Computed values

Ag$_2$Au$_7$Ge$_2$ [Immm] by DFT-r2SCAN → mean Bader charge (Ag) 0.27 e, mean Bader charge (Au) -0.23 e, mean Bader charge (Ge) 0.54 e
Ru$_2$RhPt [Pmma] by DFT-r2SCAN → volume 14.0 Å³/atom
MnRh$_5$S$_8$ [F$\bar{4}$3m] by DFT-r2SCAN → energy above hull 53 meV/atom, cohesive energy 4.51 eV/atom, density 5.61 g/cm³
Tl$_3$LaEr$_2$Te$_6$ [C2/m] by r²SCAN+rVV10 → energy of formation -1.25 eV/atom